Task: estimate the GGA-PBEsol result for AlTaZrC in P-3m1, #164.
Answer: ρ(300 K) 30.1 μΩ cm

Task: estimate the GGA-PBEsol result for AlSrSi2 in P-3m1, #164.
Answer: ρ(300 K) 46.9 μΩ cm

Task: estimate the GGA-PBEsol result for BaSi2 in P63/mmc (on the lattice of SrSi2).
Answer: ρ(300 K) 27.1 μΩ cm

Task: estimate the r²SCAN result for Ti2Nb3HfN6 in P3m1, #156.
Answer: ρ(300 K) 106.7 μΩ cm